La1 Lu1 S2 in P4/mmm, tetragonal was studied in DFT-PBEsol, where its bulk resistivity at room temperature equals 24 μΩ-cm. Ir1 Mo2 Ni1 in Cmmm, orthorhombic was studied in DFT-PBEsol, where its bulk resistivity at room temperature equals 16 μΩ-cm. Within DFT-PBEsol, Ta1 Ti1 Zn4 in P4/mmm, tetragonal (lattice fixed to that of TiVZn₄) is found to have a bulk resistivity at room temperature of 10 μΩ-cm. Ag1 Sc2 Zr2 in I4/mmm, tetragonal was studied in DFT-PBEsol, where its bulk resistivity at room temperature equals 61 μΩ-cm. Within DFT-r2SCAN, Cu2 Nb1 in P6/mmm, hexagonal (lattice fixed to that of NbAu₂) (remark: doubtful) is found to have a bulk resistivity at room temperature of 48 μΩ-cm. Within DFT-PBEsol, Ba1 Ge1 Sr1 Zn1 in Amm2, orthorhombic (lattice fixed to that of BaSrSnGe) (remark: doubtful) is found to have a bulk resistivity at room temperature of 284 μΩ-cm. γ′-TiNi₃ was studied in DFT-r2SCAN (remark: doubtful: two programs disagree under PBEsol), where its bulk resistivity at room temperature equals 15 μΩ-cm. hcp elemental silver in P6₃/mmc, hexagonal was studied in DFT-PBEsol, where its bulk resistivity at room temperature equals 2 μΩ-cm. Experiment gives Ag (cubic, Fm-3m) a resistivity of 1.59 μΩ cm (293 K). Within DFT-PBEsol, HfTa2Nb3N6 in P-6m2 is found to have a bulk resistivity at room temperature of 24 μΩ-cm. Ag1 Ru1 Zn2 in P4/mmm, tetragonal was studied in DFT-PBEsol, where its bulk resistivity at room temperature equals 6 μΩ-cm. Within DFT-PBEsol, Ir1 Mo1 Nb2 in Fm3̄m, cubic is found to have a bulk resistivity at room temperature of 55 μΩ-cm. Al3 Ti2 in P4/m, tetragonal was studied in DFT-r2SCAN, where its bulk resistivity at room temperature equals 28 μΩ-cm. Co6 Mo1 Ta1 in P6̄m2, hexagonal was studied in DFT-PBEsol, where its bulk resistivity at room temperature equals 15 μΩ-cm. LaRh2B2N in I4/mmm was studied in DFT-r2SCAN, where its bulk resistivity at room temperature equals 11 μΩ-cm. Within DFT-PBEsol, LaZnAl in P4/nmm is found to have a bulk resistivity at room temperature of 63 μΩ-cm. Within DFT-r2SCAN, NbAuAl in P-6m2 is found to have a bulk resistivity at room temperature of 71 μΩ-cm. Mg2 Pt1 Si1 in P6₃/mmc, hexagonal was studied in DFT-PBEsol, where its bulk resistivity at room temperature equals 13 μΩ-cm. Within DFT-PBEsol, Ba1 Ga2 Pt2 in I4/mmm, tetragonal (lattice fixed to that of BaAu₂Ga₂) is found to have a bulk resistivity at room temperature of 32 μΩ-cm. Within DFT-PBEsol, Al1 Cu1 Ni1 Zr1 in P6̄m2, hexagonal is found to have a bulk resistivity at room temperature of 48 μΩ-cm. Hf4InSnN2 in P-6m2 was studied in DFT-r2SCAN, where its bulk resistivity at room temperature equals 25 μΩ-cm. ordered Ti₀.₈Zr₀.₂ in I4/m, tetragonal was studied in DFT-PBEsol, where its bulk resistivity at room temperature equals 75 μΩ-cm. Within DFT-PBEsol, Ba3Sr in Cmmm is found to have a bulk resistivity at room temperature of 43 μΩ-cm. In1 Rh2 Si1 in P4/mmm, tetragonal was studied in DFT-r2SCAN, where its bulk resistivity at room temperature equals 12 μΩ-cm. Within DFT-PBEsol, Al1 Mo2 Nb1 in Ama2, orthorhombic (lattice fixed to that of WMo₂Al) is found to have a bulk resistivity at room temperature of 73 μΩ-cm. Within DFT-PBEsol, Co1 Ta2 in I4/mcm, tetragonal is found to have a bulk resistivity at room temperature of 39 μΩ-cm. Within DFT-PBEsol, Hf1 Si1 Ti1 in I4/mmm, tetragonal is found to have a bulk resistivity at room temperature of 32 μΩ-cm. Within DFT-PBEsol, Ge2 Ir2 La1 Mg1 in P3̄m1, trigonal is found to have a bulk resistivity at room temperature of 32 μΩ-cm. C1 Hf1 N1 Nb1 in Pmma, orthorhombic was studied in DFT-r2SCAN, where its bulk resistivity at room temperature equals 37 μΩ-cm. Within DFT-PBEsol, B1 La1 Rh2 Ru1 in P4/mmm, tetragonal (lattice fixed to that of ScRuRh₂B) is found to have a bulk resistivity at room temperature of 13 μΩ-cm. Within DFT-PBEsol, Li1 Mg2 Zr1 in P4/mmm, tetragonal (lattice fixed to that of Mg₂ZrCu) is found to have a bulk resistivity at room temperature of 23 μΩ-cm. Within DFT-r2SCAN, Nb2 Ta1 W3 in Cmm2, orthorhombic (lattice fixed to that of TaW₃Mo₂) is found to have a bulk resistivity at room temperature of 10 μΩ-cm. Ca1 Cu2 Ge1 Ti1 in I4̄m2, tetragonal was studied in DFT-r2SCAN, where its bulk resistivity at room temperature equals 74 μΩ-cm.